formula	symmetry	method	remark	result
In2Ga2TeSeS2	Cm	HLE17	-	hole mass (harmonic mean over directions) 0.408 m_e
Cu2InAlO4	P2/m	DFT (r2SCAN)	-	hole mass (harmonic mean over directions) 1.181 m_e; shear modulus (Hill average) 58.57 GPa; Young's modulus (Hill average) 156.8 GPa; Poisson's ratio (Hill average) 0.338; longitudinal speed of sound in a polycrystal 6.390 km/s
ScSbO4	Cmmm	WC	-	hole mass (harmonic mean over directions) 1.635 m_e
EuAgTeF	P4/nmm	hybrid DFT (HSE06)	doubtful	hole mass (harmonic mean over directions) 0.930 m_e
Sr6SnO8	Fm-3m	mTASK	-	hole mass (harmonic mean over directions) 1.312 m_e
K2ScSbTe3S	Pm	DFT (PBEsol)	-	hole mass (harmonic mean over directions) 1.038 m_e; shear modulus (Hill average) 19.14 GPa; Young's modulus (Hill average) 47.96 GPa; highest zone-centre vibration of the computed cell 241.7 cm⁻¹; energy of mixing from K2ScSbTe4 and K2ScSbS4 in the P2/m structure 25.23 meV/atom; Poisson's ratio (Hill average) 0.253
ordered PbMgS1.5Se0.5	R-3m	mBEEF	-	hole mass (harmonic mean over directions) 0.325 m_e
YSc2In2N5	Imm2	DFT (PBEsol)	doubtful	hole mass (harmonic mean over directions) 0.458 m_e
ordered ZnSe0.5Te0.5	Pmn2_1	DFT (r2SCAN)	-	hole mass (harmonic mean over directions) 0.431 m_e
MgNa2SnS4	I-4	vdW-DF3-opt2	doubtful: it relaxed to a cell whose proportions differ from the given one's by over 8%	hole mass (harmonic mean over directions) 0.720 m_e
Cs2NaInBr5Cl	I4mm	DFT (PBEsol)	doubtful	hole mass (harmonic mean over directions) 1.182 m_e
Mg2ZnSeTe2	I-4m2	TASK	-	hole mass (harmonic mean over directions) 0.506 m_e
KAgCdS2	P2/c	DFT (PBEsol)	-	hole mass (harmonic mean over directions) 0.963 m_e; shear modulus (Hill average) 8.79 GPa; Young's modulus (Hill average) 23.19 GPa; Poisson's ratio (Hill average) 0.320; longitudinal speed of sound in a polycrystal 2.805 km/s
NaAgF2	P2_1/m	optB86b-vdW	doubtful	hole mass (harmonic mean over directions) 2.826 m_e
Na3SeO4H	P-43m	DFT (r2SCAN)	doubtful	hole mass (harmonic mean over directions) 2.091 m_e
NaScMnCl6	P312	r2SCAN+rVV10	doubtful	hole mass (harmonic mean over directions) 2.764 m_e
ordered Sn0.4Ge0.6Se0.2Te0.8	R3m	TM	-	hole mass (harmonic mean over directions) 0.357 m_e
ScNaSSe	R3m	r2SCAN-L	doubtful	hole mass (harmonic mean over directions) 0.507 m_e
ordered Mg0.2Hg0.4Zn0.4Te	R3m	DFT (PBEsol)	doubtful: the gap is so narrow that the bands may be inverted	hole mass (harmonic mean over directions) 0.069 m_e
Na2SrPbI6	R3	PBEsol+D3	-	hole mass (harmonic mean over directions) 1.374 m_e; shear modulus (Hill average) 4.36 GPa; Young's modulus (Hill average) 12.13 GPa; elastic constant C11 22.47 GPa; elastic constant C12 15.14 GPa
Rb2YScS4	P-3m1	DFT (r2SCAN)	-	hole mass (harmonic mean over directions) 0.681 m_e
BaTa2O6	P-31m	TASK	-	hole mass (harmonic mean over directions) 1.239 m_e
Rb6OTe2	Fm-3m	DFT (r2SCAN)	-	hole mass (harmonic mean over directions) 0.728 m_e
MgCd2BeSSe3	Pm	r2SCAN+SOC	-	hole mass (harmonic mean over directions) 0.390 m_e